a-InGaZnO₄ (low density, 5.53 g/cc), O atom (bonded to 1 Ga and 2 Zn; 2.29 Å from the defect) at interstitial H (charge +1; as a hydroxyl; nearest metals Zn at 2.3 Å, Ga at 2.4 Å, Zn at 2.8 Å, Zn at 2.9 Å and Zn at 3.1 Å); DFT (r2SCAN) (remark: such values missed their lab check; a learned potential made the glass); C_Q(¹⁷O): -3.87 MHz; asymmetry ηQ of the quadrupole coupling tensor: 0.63